{"compound": "cyclo-CH2CH2CH2CH2CHCH adsorption structure on Cu(111)", "method": "detailed balance with unit sticking on rev-vdW-DF2", "remark": "this method missed its lab check on binding energies", "log10 of the desorption rate constant in s⁻¹ at 200 °C": 10.0, "log10 of the desorption rate constant in s⁻¹ at 300 °C": 11.0, "log10 of the desorption rate constant in s⁻¹ at 400 °C": 11.7}
{"compound": "amorphous InGaZnO4 generated with a cooling rate of 270 K/ps", "system": "O atom (bonded to 1 In and 2 Ga; 3.15 Å from the defect) at an O vacancy (charge +2; the missing O was bonded to 1 In, 1 Ga and 1 Zn; nearest metals Ga at 1.7 Å, Zn at 2.4 Å, In at 2.9 Å, Zn at 3.1 Å and In at 3.6 Å)", "method": "r2SCAN", "remark": "not checked against measurements; a learned potential made the glass; the structure isn't a minimum in HSE06; without the cell's charged background, about 0.2 eV higher per unit of positive charge; with the core hole its sign may differ", "initial-state O 1s core-level shift (CLS) from the mean O binding energy in the defect-free film [eV]": 0.12, "O 1s binding energy shift in the initial-state approximation, relative to the same atom without the defect [eV]": 0.35}
{"compound": "near-interfacial V_O in an amorphous HfO2/InGaZnO4 bilayer, both layers amorphous", "system": "0.8 Å into the amorphous HfO2 from interface 1, at a site bonded to 1 Ga + 2 Hf + 1 Zn, Fermi level at the VBM of amorphous InGaZnO4, against O2 molecules", "method": "r2SCAN", "remark": "one site in one model; includes a wider rearrangement of the stack; not converged with the cell's size; not checked against measurements", "formation energy (q = 0) [eV]": 4.30}
{"compound": "Ta in place of one Si atom 6.1 Å below the Si-terminated CoSi2(111) surface", "method": "r2SCAN+rVV10 on rescaled rev-vdW-DF2 geometries", "remark": "the same calculation in rev-vdW-DF2 missed its lab check on pure metals; the thin clean slab is slightly more stable with its upper planes slid", "substitutional formation energy E_form (Ta supplied by solid tantalum, Si removed to solid silicon) [eV]": 0.66}
{"compound": "the gas-phase dissociation MoO2(NH2)⁺ → MoO(NH2) + O⁺", "method": "ωB97M-V//ωB97X-D3(BJ)", "remark": "not checked against measurements", "D(0 K) [eV]": 11.60}
{"compound": "isolated As⁰–As⁰ atom pair", "system": "spin-polarized (unrestricted), lowest state found", "method": "scalar-relativistic r2SCAN", "total spin squared ⟨S²⟩ at an interatomic distance of 0.6 Å": 2.04, "total spin squared ⟨S²⟩ at an interatomic distance of 0.7 Å": 0.00, "total spin squared ⟨S²⟩ at an interatomic distance of 0.8 Å": 0.00, "total spin squared ⟨S²⟩ at an interatomic distance of 0.9 Å": 0.00, "total spin squared ⟨S²⟩ at an interatomic distance of 1 Å": 0.00, "total spin squared ⟨S²⟩ at an interatomic distance of 1.1 Å": 0.00}
{"compound": "Al3Sc", "space_group": "#221", "system": "suspended (110)-oriented film, 1.3 nm in thickness,, 9 atomic planes, both outermost planes Al, [1-10] transport at 300 K", "method": "r2SCAN", "remark": "not checked against measurements", "G_ball/W [G₀/nm]": 7.24, "ballistic Landauer conductance per cross-sectional area G/A [×10¹⁵ S/m²]": 0.432, "ballistic conductance per unit area normalised by its bulk value": 0.755, "conductivity normalised by its bulk value at the same constant τ": 0.442}
{"compound": "reaction Mo(CH2CHCH2)Cp(CO)* → Mo(CH2CHCH2)(Cp)* + CO* on Mo(110)", "method": "harmonic transition-state theory on rev-vdW-DF2", "remark": "this method missed its lab check on barriers", "log10(k1/s⁻¹), forward step, T = 200 °C": 5.1, "log10(k1/s⁻¹), forward step, T = 300 °C": 6.4, "log10(k1/s⁻¹), forward step, T = 400 °C": 7.4, "log10 of the reverse rate constant in s⁻¹ at 300 °C, per site at unit coverages": 7.6}
{"compound": "a-InGaZnO (In:Ga:Zn = 3:1:2)", "system": "H atom (neighbours Ga at 1.59 Å (which has 3 O), In at 2.03 Å (4 O); nearest O at 2.55 and 2.80 Å) at an O vacancy holding one H (charge +1; as H on metal; the missing O was bonded to 1 In, 1 Ga and 2 Zn; nearest metals Ga at 1.7 Å, In at 2.2 Å, Zn at 2.9 Å, Zn at 3.0 Å and Zn at 3.0 Å)", "method": "r2SCAN", "remark": "such values missed their lab check, which had only other elements; a learned potential made the glass; includes a lasting rearrangement of the glass", "nuclear quadrupole coupling constant C_Q of ²H [MHz]": 0.069, "electric-field-gradient (EFG) asymmetry η": 0.40}
{"compound": "CF3CO* dissociation into CF3* and CO* on N-precovered Rh(111) (4.0 N/nm²)", "system": "1.01 nm² surface supercell", "method": "RPBE//rev-vdW-DF2", "barrier height from the adsorbed reactant to the transition state [eV]": 1.49, "reverse barrier referenced to the products adsorbed separately [eV]": 2.37, "TS energy shift, covered minus clean surface, gas-referenced [eV]": 0.40}
{"compound": "attack of two HF molecules in water that cleaves the Ge–Si bond of GeH2(SiH3)-SiH3 (a molecular model of SiGe)", "system": "reactants plus 3 explicit H2O, preformed etchant complex conc. 1 M, direct non-adduct route", "method": "ωB97M-V/C-PCM//B3LYP-D4", "remark": "this method missed its lab check; ωB97M-V's barriers for Ge and SiGe are far above those from measured etch rates", "activation free energy at 25 °C (largest rise from the reactants or any earlier minimum) [kJ mol⁻¹]": 196.6, "common logarithm of the transition-state theory (TST) rate per bond per second with 1 molar pre-associated etchant at 25 °C": -21.7}
{"compound": "non-crystalline HfO2 with 6.7 surface OH groups per square nanometer", "system": "reaction O-H* + HfCpCl3 → O-Hf(C5H5)Cl2* + HCl (HfCpCl3 = trichloro(cyclopentadienyl)hafnium) at a full inhibitor layer of bis(dimethylamino)dimethylsilane (bound by SiMe2(NMe2)2 + H* → SiC4H12N* + C2H7N; 1.7 per nm²), less one molecule per cell,, 1.19 nm² surface unit cell, gas-phase pressure of 10 Pa", "method": "transition-state theory on optB88-vdW//r2SCAN+rVV10", "remark": "not checked against measurements; from a constrained structure, not a true saddle; one patch of a glass that a learned potential made; with estimated vibrations", "log k (base 10, k in s⁻¹) for the surface reaction from the adsorbed state at 250 °C": 9.4}